| Crystal | Symmetry | System | Method | Remark | Result |
|---|---|---|---|---|---|
| In2Ga4PAs5 | Pmm2 | -3.6% uniaxial strain along [001] | PBEsol | - | volume 23.6 Å³ per atom |
| rhombohedral Cu3NiMg2 | R-3m | - | HSE06 | - | lowest optical phonon at the zone centre (negative if imaginary) 88.46 cm⁻¹ |
| orthorhombic InPt2Zn | Pmm2 | - | HSEsol | - | density of states within about 0.2 eV of the Fermi level 0.231 states/eV per atom; mean Fermi velocity 12.44 10⁵ m/s |
| tetragonal Ru4Ca2Sr2SiGe3 | I4mm | +2.4% biaxial strain in the (001) plane | r2SCAN+SOC | - | density of states within about 0.4 eV of the Fermi level 0.363 states/eV per atom; energy relative to the unstrained cell 13.26 meV/atom; mean in-plane stress, positive in tension 3.956 GPa |
| tetragonal AlGaN2 | P4/nmm | at 5 GPa | PBEsol | - | volume 8.7 Å³ per atom |
| rhombohedral InBPSb | R3m | -1.5% uniaxial strain along [0001], other dimensions held | r2SCAN | - | energy relative to the unstrained cell 3.086 meV/atom; uniaxial stress, positive in tension -2.948 GPa |
| tetragonal Al3Ru2 | I4/mmm | -2% uniaxial strain along [100] | PBEsol+DMFT | - | calculated band gap 0.00 eV |
| tetragonal TaAlO4 | I4_1/a | - | PBEsol | without LO-TO splitting | top optical phonon 817 cm⁻¹ |
| GaAl2N3 | P4/nmm | +1.2% biaxial strain in the (110) plane | r2SCAN | - | lattice constant a 2.902 Å; lattice constant c 12.48 Å; density 5.238 g/cm³; mean distance to the nearest neighbour 2.020 Å; shortest distance from Al to its first shell of neighbours 2.012 Å; longest distance from Al to its first shell of neighbours 2.093 Å |
| monoclinic AlAuS2 | P2/c | +2.25% uniaxial strain along [001] | HSE06 | - | calculated smallest direct gap 2.403 eV; energy relative to the unstrained cell 3.377 meV/atom; uniaxial stress, positive in tension 2.511 GPa |
| orthorhombic TeSe3O8 | Ama2 | -2% uniaxial strain along [010] | r2SCAN+D3(BJ) | - | lowest optical phonon at the zone centre (negative if imaginary) 33.52 cm⁻¹ |
| tetragonal ZnLiRbSe2 | I-4m2 | - | PBEsol+D3 | - | volume 23.2 Å³ per atom |
| Ru2CuPtO8 | Immm | - | r2SCAN | without LO-TO splitting | top optical phonon 732 cm⁻¹ |
| tetragonal Al2InP2As | I-4m2 | on the lattice of GaAl2P2As | PBEsol | - | calculated band gap 1.27 eV |
| monoclinic Li3K2I5 | C2/m | +3.6% shear strain between [001] and [010] | DD-RSH-CAM+SOC | - | calculated band gap 5.81 eV |
| monoclinic WMo2Ta3B6 | C2 | - | MS0 | - | density of states within about 0.4 eV of the Fermi level 0.329 states/eV per atom; energy of mixing from TaMoB2 and TaWB2 in the Amm2 structure -1.382 meV/atom |